Q: What does r²SCAN+rVV10+SOC give for the (100) face of barite-type BaCrO4 (4.5 Å film) (remark: doubtful: it includes the strain energy of another functional's geometry)?
A: The γ_surf is 0.6 J m-2.

Q: What does r2SCAN give for a Si_Ge center (5-fold site) in Ca2Zn4AlGe3 in P-4m2 (1 in 12)?
A: The density of states N(E) averaged over approximately E_F ± 0.4 eV is 0.176 states/eV per atom.

Task: estimate the r2SCAN result for the (11-20) surface of Sc2AuGa3 in P3m1 (4.3 Å film).
Answer: calculated energy band gap 0.0 eV

Q: What does HSE06 give for the (010) face of Bi2InS4Cl in C2/m (3.9 Å film)?
A: The γ_surf is 0.1 J m-2.

Q: What does r2SCAN give for a neutral V_Mo center in MoFeIr6 in P4/mmm (32-atom cell) (remark: not the ground state; doubtful)?
A: The total spin magnetic moment of the cell is 14.68 Bohr magnetons.

Q: What does SevenNet-l3i5 (machine-learned potential) give for Sr3CoC3P2N in Pm?
A: The E_form is -0.4 eV/atom.

Q: What does PBEsol give for a Pb_Al center (site 2 of 4) in Hf3WAl8 in R3m (1 in 32)?
A: The density of states N(E) averaged over approximately E_F ± 0.4 eV is 0.503 states/eV per atom.

Q: What does HSE06 give for the (110) face of FeIr8 in I4/mmm (11.4 Å film)?
A: The density of states N(E) averaged over approximately E_F ± 0.2 eV is 0.663 states/eV per atom, the near-E_F spin polarization is -15.98 % and the largest atomic spin magnetic moment is 3.587 Bohr magnetons.